Computed values

r2SCAN predicts that cubic MgTaOsAl (F-43m) has a mean electron mass of 0.40 electron masses.
r2SCAN+U predicts that Bi6Zn3Fe4O24 (P-1) has a mean electron mass of 0.32 electron masses.
r2SCAN+U gives monoclinic UMoO₅ (C2/c) a mean electron mass of 2.90 electron masses.
r2SCAN+U+rVV10 predicts that TlCrCl3 (Pnma) has a mean electron mass of 1.60 electron masses.
r2SCAN+rVV10 gives C4H12CaO10 (P-1) a mean electron mass of 5.80 electron masses.
r2SCAN gives monoclinic Mg₂VN₃ (C2/c) a mean electron mass of 1.20 electron masses.
r2SCAN+rVV10 gives rhombohedral BiPuCl₆ (R-3) a mean electron mass of 7.50 electron masses.
r2SCAN+U+rVV10 predicts that triclinic KIn₂TiCl₆ (P-1) has a mean electron mass of 4.70 electron masses.
r2SCAN+rVV10 predicts that monoclinic Li₃YI₆ (C2) has a mean electron mass of 1.20 electron masses.
r2SCAN gives orthorhombic YGeSbO₅ (Pbca) a mean electron mass of 0.63 electron masses.
r2SCAN+rVV10 predicts that triclinic C₁₆H₁₂F₂N₂O (P-1) has a mean electron mass of 9.00 electron masses.
r2SCAN predicts that ZnSnWO6 (P-31c) has a mean electron mass of 1.40 electron masses.